{"compound": "CaAcRu2Ge2", "space_group": "Pmma", "system": "(001) surface", "method": "r2SCAN", "surface energy [J m⁻²]": 0.4}
{"compound": "CoLa2LiO6", "space_group": "R-3", "method": "r2SCAN+U", "magnetic moment per atom [μB per atom]": 0.0}
{"compound": "MnNi2CdSb2", "space_group": "I-42d", "method": "r2SCAN", "cell volume per atom [A^3/atom]": 18}
{"compound": "ScNbFeAl3", "space_group": "Cm", "system": "(001) surface", "method": "r2SCAN", "surface energy [J m⁻²]": 1.8}
{"compound": "NaCaMnV2P3O12", "space_group": "C2/c", "method": "r2SCAN+U", "modulus of rigidity [GPa]": 49, "Young's modulus [GPa]": 128}
{"compound": "NbTaTi2HfC5", "space_group": "Cm", "method": "r2SCAN", "bulk elastic modulus [GPa]": 282}
{"compound": "SnCu3S4", "space_group": "I-42m", "method": "r2SCAN", "modulus of rigidity [GPa]": 29, "Young's modulus [GPa]": 78}
{"compound": "GaRu3", "space_group": "P63/mmc", "method": "r2SCAN", "mass density [g/cc]": 11.19, "energy relative to competing phases [meV per atom]": 199, "E_coh per atom [eV/atom]": 5.40, "density of states at the Fermi level [per eV per atom]": 0.79}
{"compound": "AlOs4Nb2Sc", "space_group": "P4/mmm", "method": "r2SCAN", "E_form [eV/atom]": -0.5}
{"compound": "antiperovskite Co3SnC", "space_group": "Pm-3m", "method": "r2SCAN", "cell volume per atom [A^3/atom]": 11}
{"compound": "NbBiO5 (40-1) surface", "space_group": "Cc", "method": "r2SCAN", "remark": "may be polar", "surface energy [J m⁻²]": 0.9}
{"compound": "Na4In2Te3", "space_group": "R-3m", "system": "(01-15) surface", "method": "r2SCAN+rVV10", "surface energy [J m⁻²]": 0.3}